When magnesium replacing silver (MgAg) (next to 12 Ag) in PtAg3 [P-6m2] (3.7% Mg doping) is calculated with r2SCAN (remark: doubtful), the density of states N(E) averaged over approximately E_F ± 0.4 eV is 0.295 states/eV per atom.
We ran rSCAN on aluminum at a substitutional site (AlCu) in hcp Cu (+1.5% (0001) epitaxial strain, dopant fraction 1/36) (remark: doubtful) and found that its density of states N(E) averaged over approximately E_F ± 0.4 eV is 0.320 states/eV per atom.
We ran PBEsol on hafnium replacing titanium (HfTi) (next to 12 Mo and 2 Ti) in Ti3Mo13 [Amm2] (1 of 6 replaced) and found that its density of states N(E) averaged over approximately E_F ± 0.4 eV is 0.609 states/eV per atom.
We ran rMS-RPBEl on ZnAl3 [C2/m] and found that its density of states N(E) averaged over approximately E_F ± 0.4 eV is 0.365 states/eV per atom.
We ran r2SCAN+rVV10 on V2CrRh5 [Amm2] (remark: not the ground state) and found that its density of states N(E) averaged over approximately E_F ± 0.4 eV is 0.753 states/eV per atom, its spin polarization near the Fermi level is -5.87 %, its maximum atom-resolved spin moment is 2.748 μB and its mixing energy relative to Cr3Rh5 and V3Rh5 in the Amm2 structure is -61.87 meV/atom.
When a neutral Al vacancy (site 1 of 4) in Mg3LaAl8 [P3] (36-atom cell) is calculated with HISS, the density of states N(E) averaged over approximately E_F ± 0.4 eV is 0.365 states/eV per atom.
We ran HSE06 on zinc replacing cobalt (ZnCo) in CoNiCu2 [P-6m2] (25% Zn doping) and found that its density of states N(E) averaged over approximately E_F ± 0.4 eV is 0.253 states/eV per atom, its spin polarization near the Fermi level is -9.23 %, its cell spin magnetic moment is 9.532 μB and its maximum atom-resolved spin moment is 2.132 μB.
When I substituting for S (site 2 of 2) in Sc6Ge2PS3 [P-1] (1 in 9) is calculated with PBEsol, the density of states N(E) averaged over approximately E_F ± 0.4 eV is 0.298 states/eV per atom.